Compound & Case & Theory & Remark & Result \\
\hline
aqueous reaction of H$_{2}$SO$_{4}$ with Si(NH$_{2}$)$_{3}$–NH$_{2}$ (a molecular model of silicon nitride) to cleave the Si–N linkage & microsolvated by 3 additional H2O, c(preassociated etchant) = 1 mol/L, associative path & ωB97M-V/C-PCM//B3LYP-D4 & this method missed its lab check; ωB97M-V's Si-N barriers are far below those from measured etch rates & Gibbs energy barrier at 25 °C (largest rise from the reactants or any minimum reached first, even off the path) 37.5 kJ/mol; log10 of the Eyring rate per bond in s⁻¹ (25 °C, 1 mol/L of preassociated etchant) 6.2 \\
H$_{3}$PO$_{4}$-assisted hydrolysis of the Si–O bond in the SiO$_{2}$ cluster model Si(OSiH$_{3}$)$_{2}$(OCH$_{3}$)-OSiH$_{3}$ in aqueous solution & 3 additional explicit water molecules, 1 M etchant, associative mechanism & r2SCAN-D4/SMD//B3LYP-D4 & this method missed its lab check & Gibbs energy barrier at 25 °C (largest rise from the reactants or any minimum reached first) 97.4 kJ/mol; log10 of the Eyring rate per bond in s⁻¹ (25 °C, 1 mol/L of etchant) -4.3 \\
rupture of the Si–N linkage of Si(NH$_{2}$)$_{2}$F–NHSiH$_{3}$ (a molecular model of silicon nitride) on reaction with the F⁻ ion in water & associative alternative to the lowest reaction path identified, at 1 M etchant with 4 more explicit waters & ωB97M-V/SMD//B3LYP-D4 & this method missed its lab check; ωB97M-V's Si-N barriers are far below those from measured etch rates & Gibbs energy barrier at 25 °C (largest rise from the reactants or any minimum reached first) 76.8 kJ/mol \\
H$_{2}$F$_{3}$⁻-induced Si–O bond scission in Si(CH$_{3}$)$_{3}$–OSiH$_{3}$ (low-k OSG cluster model) in aqueous solution & 3 extra explicit H2O, [etchant] = 1 M, direct route, no adduct & LC-ωPBE-D3(BJ)/SMD//B3LYP-D4 & this method missed its lab check & Gibbs energy barrier at 25 °C (largest rise from the reactants or any minimum reached first) 85.5 kJ/mol; log10 of the Eyring rate per bond in s⁻¹ (25 °C, 1 mol/L of etchant) -2.2 \\
Si-O bond scission in Si(OSiH$_{3}$)$_{2}$(CH$_{3}$)-OSiH$_{3}$ (low-k SiCOH cluster model) by aqueous F⁻ in the presence of NH$_{4}$⁺ & 3 additional explicit water molecules, 1 M preassociated etchant, alternative associative pathway, not the lowest path found & LC-ωPBE-D3(BJ)/SMD//B3LYP-D4 & this method missed its lab check & Gibbs energy barrier at 25 °C (largest rise from the reactants or any minimum reached first) 89.8 kJ/mol \\
aqueous cleavage of the Hf-N bond of Hf(NH2)3-NHHf(NH2)3 (a cluster model of a nitrogen-rich nitride of Hf) by H2O2 (keeping its O-O bond) & +3 explicit H₂O, c(etchant) = 1 mol/L, metal first coordinates the entering group, alternative to the most favorable path found & LC-ωPBE-D3(BJ)/SMD//B3LYP-D4 & this method missed its lab check; the metal has fewer neighbors than in many solids, so may react far more easily than its film; the metal may hold too few waters; ωB97M-V's barriers on metals are below measured ones; forms with a further bridge, which can be much lower, were left out & Gibbs energy barrier at 25 °C (largest rise from the reactants or any minimum reached first) 60.8 kJ/mol \\
aqueous In(OH)F(H$_{2}$O)-OIn(OH)$_{2}$(H$_{2}$O) + H$_{3}$PO$_{4}$ reaction (In–O cleavage, In$_{2}$O$_{3}$ cluster model) & +3 explicit H₂O, c(etchant) = 1 mol/L, metal first coordinates the entering group, alternative to the most favorable path found & ωB97M-V/SMD//B3LYP-D4 & this method missed its lab check; the metal has fewer neighbors than in many solids, so may react far more easily than its film; the metal may hold too few waters; ωB97M-V's barriers on metals are below measured ones; forms with a further bridge, which can be much lower, were left out & Gibbs energy barrier at 25 °C (largest rise from the reactants or any minimum reached first) 57.1 kJ/mol \\
HF attack on Si(OH)$_{2}$F-CH$_{2}$SiH$_{3}$ (a cluster representing SiC or SiCO) in water leading to Si–C cleavage & 1 M etchant plus 3 more explicit water molecules, associative channel, second alternative to the lowest channel identified & ωB97M-V/SMD//B3LYP-D4 & this method missed its lab check & Gibbs energy barrier at 25 °C (largest rise from the reactants or any minimum reached first) 153.9 kJ/mol \\